{"formula": "wurtzite ZnTe", "sg": "P63mc", "case": "+3.6% shear strain between [1-100] and [11-20]", "xc": "DFT-r2SCAN", "average nearest-neighbor distance [Å]": 2.635, "shortest Zn–X distance (X in the first shell) [Å]": 2.635, "longest Zn–neighbour distance in the first coordination sphere [Å]": 2.659}
{"formula": "MgHg3S2Te2", "sg": "Amm2", "case": "on the lattice of CdHg3S2Te2", "xc": "DFT-r2SCAN", "average nearest-neighbor distance [Å]": 2.632, "average distance from the Mg site to its 4 nearest neighbors [Å]": 2.660}
{"formula": "ZrNiSi", "sg": "#62", "case": "lattice fixed to that of ZrPtSi", "xc": "DFT-r2SCAN", "average nearest-neighbor distance [Å]": 2.543, "average distance from the Ni site to its 4 nearest neighbors [Å]": 2.480}
{"formula": "RuIrNiAl3", "sg": "#156", "case": "lattice fixed to that of RuCoNiAl3", "xc": "DFT-r2SCAN", "average nearest-neighbor distance [Å]": 2.476, "average distance from the Ir site to its 8 nearest neighbors [Å]": 2.512}
{"formula": "ottemannite (Sn2S3)", "sg": "Pnma", "case": "+1.5% uniaxial strain along [010], other dimensions held", "xc": "DFT-HSE06", "average nearest-neighbor distance [Å]": 2.552, "shortest S–X distance (X in the first shell) [Å]": 2.505, "longest S–neighbour distance in the first coordination sphere [Å]": 2.678}
{"formula": "Ag2TlBiI4Br2", "sg": "#1", "case": "lattice fixed to that of Na2TlBiI4Br2", "xc": "DFT-r2SCAN", "average nearest-neighbor distance [Å]": 2.881, "average distance from the Ag site to its 6 nearest neighbors [Å]": 3.190}
{"formula": "BaCuAs2", "sg": "Cmcm", "case": "-1.5% biaxial strain in the (001) plane, other dimensions held", "xc": "DFT-r2SCAN", "average nearest-neighbor distance [Å]": 2.714, "shortest Cu–X distance (X in the first shell) [Å]": 2.509, "longest Cu–neighbour distance in the first coordination sphere [Å]": 2.555}
{"formula": "NaBiS2", "sg": "R-3m", "case": "on the lattice of NaDyS2", "xc": "DFT-PBEsol", "average nearest-neighbor distance [Å]": 2.795, "average distance from the Bi site to its 6 nearest neighbors [Å]": 2.787}
{"formula": "ordered In0.5Al0.5Sb", "sg": "#115", "case": "+2% biaxial strain in (001), no Poisson relaxation", "xc": "DFT-r2SCAN", "average nearest-neighbor distance [Å]": 2.764, "shortest Al–X distance (X in the first shell) [Å]": 2.734, "longest Al–neighbour distance in the first coordination sphere [Å]": 2.734}
{"formula": "ordered TiPdNiIn0.5Al0.5", "sg": "#115", "case": "lattice fixed to that of Ti2Pd2Au2InAl", "xc": "DFT-r2SCAN", "average nearest-neighbor distance [Å]": 2.719, "average distance from the Ni site to its 13 nearest neighbors [Å]": 2.906}
{"formula": "LaRhF6", "sg": "#148", "xc": "DFT-PBEsol", "average nearest-neighbor distance [Å]": 2.013, "average distance from the La site to its 6 nearest neighbors [Å]": 2.320}
{"formula": "TaMoIr2", "sg": "I-4m2", "case": "on the lattice of TaFeIr2", "xc": "DFT-r2SCAN", "average nearest-neighbor distance [Å]": 2.687, "average distance from the Mo site to its 12 nearest neighbors [Å]": 2.745}
{"formula": "YSc2InN4", "sg": "#139", "case": "+2% [110] uniaxial strain, lateral dimensions fixed", "xc": "DFT-r2SCAN", "average nearest-neighbor distance [Å]": 2.314, "shortest Sc–X distance (X in the first shell) [Å]": 2.317, "longest Sc–neighbour distance in the first coordination sphere [Å]": 2.360}
{"formula": "Tl2Pb2S3", "sg": "#12", "case": "+2% biaxial strain in (001), no Poisson relaxation", "xc": "r²SCAN+rVV10", "average nearest-neighbor distance [Å]": 2.791, "shortest Tl–X distance (X in the first shell) [Å]": 2.944, "longest Tl–neighbour distance in the first coordination sphere [Å]": 3.272}
{"formula": "ordered Mg0.25Cd0.75Se", "sg": "#111", "case": "lattice fixed to that of MnCd3Se4", "xc": "DFT-PBEsol", "average nearest-neighbor distance [Å]": 2.574, "average distance from the Mg site to its 4 nearest neighbors [Å]": 2.551}
{"formula": "MgBeGe2P4", "sg": "#82", "case": "+2% biaxial strain in (110), no Poisson relaxation", "xc": "DFT-HSE06", "average nearest-neighbor distance [Å]": 2.308, "shortest P–X distance (X in the first shell) [Å]": 2.237, "longest P–neighbour distance in the first coordination sphere [Å]": 2.511}
{"formula": "AgPt2Ga", "sg": "I4/mmm", "case": "on the lattice of MgPt2Ga", "xc": "DFT-r2SCAN", "average nearest-neighbor distance [Å]": 2.722, "average distance from the Ag site to its 12 nearest neighbors [Å]": 2.770}
{"formula": "ordered W0.75Mo0.25STe", "sg": "#156", "case": "-3% biaxial strain in (0001), no Poisson relaxation", "xc": "r²SCAN+D3(BJ)", "average nearest-neighbor distance [Å]": 2.524, "shortest S–X distance (X in the first shell) [Å]": 2.397, "longest S–neighbour distance in the first coordination sphere [Å]": 2.420}
{"formula": "TiZrTaSe6", "sg": "P3m1", "case": "+1.5% biaxial strain in the (0001) plane, other dimensions held", "xc": "r²SCAN+rVV10", "average nearest-neighbor distance [Å]": 2.624, "shortest Se–X distance (X in the first shell) [Å]": 2.576, "longest Se–neighbour distance in the first coordination sphere [Å]": 2.670}
{"formula": "ordered Si0.5Sn0.5", "sg": "#166", "case": "+1% [0001] uniaxial strain, lateral dimensions fixed", "xc": "DFT-r2SCAN", "average nearest-neighbor distance [Å]": 2.564, "shortest Si–X distance (X in the first shell) [Å]": 2.520, "longest Si–neighbour distance in the first coordination sphere [Å]": 2.608}
{"formula": "MgIr3", "sg": "#44", "case": "-2.25% biaxial strain in (001), no Poisson relaxation", "xc": "DFT-r2SCAN", "average nearest-neighbor distance [Å]": 2.621, "shortest Mg–X distance (X in the first shell) [Å]": 2.614, "longest Mg–neighbour distance in the first coordination sphere [Å]": 2.789}
{"formula": "kesterite-type Cu2ZnSnS4", "case": "+2.4% biaxial strain in (001), no Poisson relaxation", "xc": "DFT-r2SCAN", "average nearest-neighbor distance [Å]": 2.362, "shortest S–X distance (X in the first shell) [Å]": 2.341, "longest S–neighbour distance in the first coordination sphere [Å]": 2.466}
{"formula": "Ba3Y4O9", "sg": "#148", "case": "lattice fixed to that of Ba3In4O9", "xc": "DFT-r2SCAN", "average nearest-neighbor distance [Å]": 2.243, "average distance from the Y site to its 6 nearest neighbors [Å]": 2.211}
{"formula": "TiC", "sg": "#191", "case": "lattice fixed to that of TiO", "xc": "DFT-r2SCAN", "average nearest-neighbor distance [Å]": 2.107, "average distance from the C site to its 5 nearest neighbors [Å]": 2.122}